DFT results

compound; space group; case; method; result
orthorhombic intermetallic LiAu2; #63; (010) surface, slab: large; r2SCAN; "ΔE_H* (r2SCAN) -0.20 eV; ΔE_S* (r2SCAN) -1.54 eV; E_ads(H) − E_ads(S) (r2SCAN) 1.34 eV"
triclinic intermetallic MgNiPt4Zn4; #2; (001) surface, slab: large; r2SCAN; "ΔE_H* (r2SCAN) -0.61 eV; ΔE_S* (r2SCAN) -1.29 eV; E_ads(H) − E_ads(S) (r2SCAN) 0.68 eV"
K2InCr2HfSe8; C2/m; (100) surface; r2SCAN; "ΔE_H* (r2SCAN) 0.04 eV; adsorption energy of OH calculated with the r²SCAN functional 0.63 eV; E_ads(H) − E_ads(OH) (r²SCAN) -0.59 eV"
tetragonal tantalum rhenium germanide (Ta2ReGe); #129; (001) surface, slab: large; r2SCAN; ΔE_H* (r2SCAN) 0.05 eV
tetragonal intermetallic TiNi2Cu; #139; (112) surface, slab: large; r2SCAN; "ΔE_H* (r2SCAN) -0.86 eV; ΔE_N* (r2SCAN) -1.13 eV; E_ads(H) − E_ads(N) (r2SCAN) 0.28 eV"
ScAg3Hg2; P-62m; (0001) surface, slab: large; r2SCAN; "ΔE_H* (r2SCAN) 0.10 eV; adsorption energy of CO calculated with the r²SCAN functional -0.96 eV; E_ads(H) − E_ads(CO) (r²SCAN) 1.06 eV"
tetragonal intermetallic Pt2CuGa; #123; (111) surface, slab: large; r2SCAN; "ΔE_H* (r2SCAN) -0.62 eV; ΔE_S* (r2SCAN) -1.22 eV; E_ads(H) − E_ads(S) (r2SCAN) 0.60 eV"
tetragonal magnesium zirconium nitride (MgZr2N3); #139; (110) surface, slab: large; r2SCAN; ΔE_H* (r2SCAN) 0.04 eV
trigonal intermetallic Co5Ir; #164; (0001) surface, slab: large; r2SCAN; "ΔE_H* (r2SCAN) -0.32 eV; ΔE_S* (r2SCAN) -1.20 eV; E_ads(H) − E_ads(S) (r2SCAN) 0.88 eV"
orthorhombic intermetallic CoNi5Sn2; #38; (001) surface, slab: large; r2SCAN; "ΔE_H* (r2SCAN) -0.60 eV; ΔE_S* (r2SCAN) -1.84 eV; E_ads(H) − E_ads(S) (r2SCAN) 1.23 eV"
NiPt2Sn3; P63/mmc; (10-10) surface; r2SCAN; "ΔE_H* (r2SCAN) -0.41 eV; ΔE_S* (r2SCAN) -0.55 eV; E_ads(H) − E_ads(S) (r2SCAN) 0.13 eV"
trigonal palladium telluride (Pd5Te6); #162; (0001) surface, slab: large; r2SCAN; "ΔE_H* (r2SCAN) 0.16 eV; adsorption energy of CO calculated with the r²SCAN functional -1.28 eV; E_ads(H) − E_ads(CO) (r²SCAN) 1.44 eV"